Computed values

Q: What does r2SCAN+rVV10 give for SiH3(NiPr2) adsorbed on Si(111), with one H on each top Si atom (coverage 0.87 per nm², intact)?
A: The E_def(surface) is 0.01 eV, the molecular deformation energy on adsorption is 0.01 eV, the interaction energy of adsorbate and substrate frozen in their adsorbed geometries is -0.41 eV and the nonlocal dispersion component of E_ads is -0.34 eV.